DFT results

compound  symmetry  case  method  remark  result
Sr2N  No. 166  on the lattice of Ca2N  rev-vdW-DF2  -  DOS near E_F (about ±0.2 eV) 0.364 states/eV per atom; average band velocity magnitude at E_F 4.131 10⁵ m/s
SrGa2Sn2  No. 44  -  DFT-r2SCAN  -  DOS near E_F (about ±0.2 eV) 0.354 states/eV per atom
MoGeSi  No. 107  +2.4% biaxial strain in the (001) plane, other dimensions held  DFT-PBEsol  doubtful: the average over energy may be far from the value at the Fermi level itself, and can even change the other way  DOS near E_F (about ±0.2 eV) 0.121 states/eV per atom
TaVC2  No. 123  -  DFT-PBEsol  -  DOS near E_F (about ±0.2 eV) 0.496 states/eV per atom; average band velocity magnitude at E_F 5.278 10⁵ m/s
TiMoGe2  No. 187  +2.4% biaxial strain in the (0001) plane  DFT-r2SCAN  -  DOS near E_F (about ±0.2 eV) 0.620 states/eV per atom; average band velocity magnitude at E_F 3.809 10⁵ m/s; strain energy 5.607 meV atom⁻¹; average in-plane stress (σ_xx + σ_yy)/2 (tensile > 0) 2.611 GPa
CuSb2GaTe5  No. 156  +3.6% biaxial strain in the (0001) plane  rSCAN  -  DOS near E_F (about ±0.2 eV) 0.294 states/eV per atom
FeSe  -  sheet, +0.5% biaxial strain in its plane  WC  doubtful  DOS near E_F (about ±0.2 eV) 0.686 states/eV per atom
RuCoNiSi6  P3m1  -1% uniaxial strain along [1-100]  DFT-PBE  -  DOS near E_F (about ±0.2 eV) 0.350 states/eV per atom
Co3NiSiPb  P3m1  -  DFT-PBE  -  DOS near E_F (about ±0.2 eV) 1.180 states/eV per atom; spin polarization around the Fermi energy -46.78 %; highest spin moment of any atom 0.906 Bohr magnetons
HfZrCN  No. 10  -1.5% uniaxial strain along [001], other dimensions held  DFT-PBEsol  -  DOS near E_F (about ±0.2 eV) 0.249 states/eV per atom; strain energy 4.802 meV atom⁻¹; tension-positive uniaxial stress -7.977 GPa
In2GaNAs2  P3m1  at 6 GPa  DFT-PBEsol  -  DOS near E_F (about ±0.2 eV) 0.186 states/eV per atom
In2GaAlSb4  No. 156  -1.2% biaxial strain in the (11-20) plane  DFT-PBE  -  DOS near E_F (about ±0.2 eV) 0.025 states/eV per atom; strain energy 2.566 meV atom⁻¹; average in-plane stress (σ_xx + σ_yy)/2 (tensile > 0) -1.021 GPa